DFT results

[r²SCAN+U] CuZn2IrO6 [P21/c]: Cu 3d partial density of states at the Fermi level per eV per Cu atom = 0.015, Zn 3d partial density of states at the Fermi level per eV per Zn atom = 0.005, Ir 5d partial density of states at the Fermi level per eV per Ir atom = 0.22, O 2p partial density of states at the Fermi level per eV per O atom = 0.051
[r²SCAN+rVV10] Ca2Se3Y [P-3m1]: bulk elastic modulus = 64 GPa
[DFT (r2SCAN)] Sc5Mg2Hf [I4/mmm]: interband part of Im ε(ω) at a photon energy of 3 eV = 9.9, interband part of Im ε(ω) at a photon energy of 5 eV = 4.7
[r²SCAN+rVV10] AuIn2Se4 [I-4]: mean atomic volume = 27 Å³ per atom
[DFT (r2SCAN)] La6Si2Bi [Immm]: formation energy from the elements = -0.7 eV per atom
[r²SCAN with spin–orbit coupling] CrGa3Ge2Y3 [P-62m]: magnetic anisotropy energy density = 0.071 MJ/m³, MCA energy = 0.079 meV per magnetic atom
[DFT (r2SCAN)] N7RaSi4Yb [P63mc]: formation energy from the elements = -1.4 eV per atom
[r²SCAN+rVV10] CsRuCl6 [R-3m]: closest Ru–Cl contact distance = 2.30 Å, closest Cs–Cl contact distance = 3.53 Å
[DFT (r2SCAN)] BCMn2Y [Cm]: G-modulus = 104 GPa, Young's modulus E = 249 GPa, Poisson ratio = 0.20, density ρ = 5.99 g cm⁻³, bulk modulus B = 137 GPa, elastic anisotropy (universal index) = 0.31
[DFT (r2SCAN)] B4NbV2 [Immm] (remark: metallic, and in good metals electrons carry most of the heat): K/G = 1.25, longitudinal wave speed c_L = 9.84 km s⁻¹, v_t = 6.12 km s⁻¹, mean sound velocity v_m = 6.75 km s⁻¹, Debye temperature = 961 K, minimum phonon thermal conductivity = 2.8 W m⁻¹ K⁻¹
[hybrid DFT (HSE06)] La3O6Zn [Cmc21]: computed minimum direct band gap = 0.86 eV
[DFT (r2SCAN)] Au4MgSc [C2/m]: scandium 3d occupation number per atom = 1.9, Sc 3d-band center vs. E_F (occupied states) = -2.64 eV, gold 5d occupation number per atom = 9.7, Au 5d-band center vs. E_F (occupied states) = -4.71 eV